Calculated properties

* Pd₂CdPb in Fm3̄m, #225: HSE06 computed energy band gap 0.00 eV
* niobium(IV) oxide (NbO₂) in C2/m, #12: r²SCAN formation enthalpy -2.74 eV per atom [experimental value: NbO2 (deformed rutile, I41/a): formation enthalpy = -187.8 kcal/mol (298.15 K, third-law analysis of data at 1100-1300 K, equilibrium with Nb)]
* Zr5Pb3O in P63/mcm, (10-12) surface: r²SCAN E_vac − EF 3.93 eV
* CsCrAs in P4/nmm, #129: r²SCAN volume 29.4 Å3/atom
* Ni3MoO6 in R3, double counting: following, bands: r2scan, kelvin: 600: r²SCAN+DMFT at 600 K spectral weight on magnetic ions normalised to the total at the poorer edge of the DMFT energy gap, assigned 0 if there is no gap or a broad band sets it 5 %
* Ca₂PdIrF₈ in P1̄, #2: HSE06 computed direct band gap 1.67 eV, ρ_calc 4.87 g/cm3
* Fe₃Pt₈Al in C2/m, #12: r²SCAN net magnetic moment μ 1.00 μ_B/atom
* HoIr₃B in Pm3̄m, #221: r²SCAN K0 242 GPa